* HgO₄S in #31: r²SCAN+rVV10 formation energy -1.19 eV per atom; vs measured: formation enthalpy -707.5 kJ/mol (298 K)
* K₂N₈O₄Sc₃Zr₆ in #8: r²SCAN formation energy -2.29 eV per atom
* As₂Ge₂Ni₄SrTh in #123: r²SCAN formation energy -0.73 eV per atom
* ZrRh₂SnSb₂ (zirconium rhodium tin antimonide) in #111: r²SCAN+rVV10 formation energy -0.68 eV per atom
* intermetallic CeCoSn₂ in #11: r²SCAN formation energy -0.46 eV per atom
* intermetallic NaCaPd₈Al₂ in #129: r²SCAN formation energy -0.57 eV per atom
* Y₁₈MnMo₅O₃₆ (yttrium manganese molybdenum oxide) in #2: r²SCAN+U formation energy -3.47 eV per atom
* Mo3SbSe5 in Cm: r²SCAN+rVV10 formation energy -0.56 eV per atom
* intermetallic Fe₁₀Pt₁₇Al₃ in #5: r²SCAN formation energy -0.43 eV per atom
* VWSb in I4/mmm: r²SCAN formation energy -0.04 eV per atom
* AgF₆GeK in #149: HSE formation energy -2.43 eV per atom
* CdGa2GeN4 in I-42m: r²SCAN formation energy -0.31 eV per atom